Crystal, System, Theory, Remark, Closest bonding distance of adsorbate Cl to surface Hf [Å], Closest bonding distance of adsorbate Si to surface O [Å], Largest change in silicon-chlorine bond length on adsorption [Å]
SiCl₄ adsorbate on a clean amorphous HfO₂ substrate, "adsorbed without dissociation, 0.84/nm²", r²SCAN+rVV10, "one small patch, and a learned potential made the glass; at best metastable, as a reacted form is lower in r2SCAN+rVV10", 2.66, 1.70, 0.227